Calculated properties

Task: estimate the r2SCAN meta-GGA result for Nb segregant at the O-terminated Rh(111)/SiO2(0001) coincidence interface (SiO2 as α-quartz) (substituting for Rh 1.0 Å from the interface plane, one solute atom per 0.81 nm², matched at 13:4 surface cells, rotated by 13.9°, SiO2 strained by -1.5% and -1.5%) (remark: not checked against measurements; an idealized interface, with no sites tried inside the SiO2; may depend strongly on the coverage).
Answer: energy change on moving the solute from a substitutional site in bulk Rh to the segregation site -1.17 eV

Task: estimate the r2SCAN meta-GGA result for fcc Rh symmetric tilt Σ5 (310)/[001] GB with Nb solute (substituting for Rh 2.3 Å from the boundary plane, one solute atom per 0.91 nm²) (remark: this method missed its lab check).
Answer: energy change on moving the solute from a substitutional site in bulk Rh to the segregation site -0.14 eV

Q: What does DFT (PBEsol) give for Cu at the Rh(111)/TiN(001) coincidence interface (one solute atom per 1.00 nm², matched at 16:11 surface cells, rotated by 4.3°, TiN strained by 2.4% and -0.8%) (remark: not checked against measurements; an idealized interface, with no sites tried inside the TiN)?
A: The segregation energy at the most stable site, relative to a substitutional site in bulk Rh (negative = favorable segregation) is -0.26 eV.